DFT results

| Formula | Space group | Case | Method | Theoretical bandgap energy [eV] | observed |
|---|---|---|---|---|---|
| C6H2Cl2O4 | P2_1/c, #14 | under biaxial strain of +1% in the (001) plane | DD-r²SCANH | 3.4 | - |
| ordered Cs2MgSn0.5Si0.5 | Amm2, #38 | - | evGW@r²SCAN | 1.1 | - |
| YbAs | Fm-3m, #225 | - | HSE06 | 0.0 | band gap = 0 eV (a metal, no gap) |
| CuAg6Bi2 | P-62m, #189 | cell parameters taken from CuAg6Sb2 | AM05 | 0.0 | - |